Crystal & System & Theory & Remark & Transition level above valence band of amorphous In2O3 (+1/0) [eV] & Transition level above valence band of amorphous In2O3 (0/-1) [eV] & Transition level above valence band of amorphous In2O3 (0/-2) [eV] \\
\hline
O vacancy with 2 N in place of 2 O beside it near the interface of amorphous HfO₂ on amorphous In₂O₃ & within non-crystalline In₂O₃, 0.6 Å from interface no. 1 & TASK & one site in one model; one charge is only metastable; the glass itself may hold the carrier; includes a wider rearrangement of the stack; the same calculation in HSE06 missed its lab check & 2.04 & 2.91 & 2.54 \\